Computed values

| Compound | System | Method | Remark | Result |
|---|---|---|---|---|
| amorphous In-Zn mixed oxide with a molar In-to-Zn ratio of 1:3 | In atom (bonded to 5 O; 3.32 Å from the defect) at interstitial H (charge +1; as a hydroxyl; nearest metals Zn at 2.5 Å, Zn at 2.5 Å, Zn at 2.6 Å, Zn at 2.6 Å and Zn at 2.6 Å) | HSE06 on r2SCAN geometries | such values missed their lab check, which had only other elements; a learned potential made the glass; includes a lasting rearrangement of the glass | ¹¹⁵In NQCC (C_Q) 82 MHz |
| amorphous InGaZnO4 of low density (4.75 g/cm³) | In atom (bonded to 5 O; 3.88 Å from the defect) at an O vacancy holding one H (charge +1; as H on metal; the missing O was bonded to 2 In, 1 Ga and 1 Zn; nearest metals Zn at 2.1 Å, Ga at 2.2 Å, In at 2.6 Å, In at 2.7 Å and Ga at 3.3 Å) | r2SCAN meta-GGA | such values missed their lab check, which had only other elements; a learned potential made the glass; the sign means little, as η is near 1 | ¹¹⁵In NQCC (C_Q) -185 MHz; quadrupolar asymmetry parameter ηQ 0.99 |
| a-InGaZnO (In:Ga:Zn = 2:1:1) | In atom (bonded to 6 O; to 5 O without the defect; 2.56 Å from the defect) at interstitial H (charge +1; as a hydroxyl; nearest metals Zn at 2.5 Å, In at 2.6 Å, In at 2.7 Å, In at 2.9 Å and In at 3.2 Å) | LAK on r2SCAN geometries | such values missed their lab check, which had only other elements; a learned potential made the glass | ¹¹⁵In NQCC (C_Q) 233 MHz |
| a-InGaZnO (In:Ga:Zn = 4:2:3) | In atom (bonded to 6 O at 2.13 to 2.41 Å), quenched sample no. 6, free of defects | HSE06 on r2SCAN geometries | such values missed their lab check, which had only other elements; a learned potential made the glass | ¹¹⁵In NQCC (C_Q) 169 MHz |